Task: estimate the DFT (r2SCAN) result for orthorhombic Er3Os (space group Pnma).
Answer: modulus of rigidity 34.1 GPa, Young modulus 88.6 GPa, Poisson's ratio 0.30, crystal density 11.3 g/cm³, B 73.1 GPa and elastic anisotropy index Aᵁ 0.26